Calculated properties

Formula; System; Theory; Remark; Quadrupole coupling C_Q of ¹⁷O [MHz]
non-crystalline InGaZnO4; O atom (bonded to 1 In, 1 Ga and 1 Zn at 1.82 to 2.12 Å), non-defective cell, melt-quench realization 8; LAK on r2SCAN geometries; "such values missed their lab check; a learned potential made the glass"; 4.13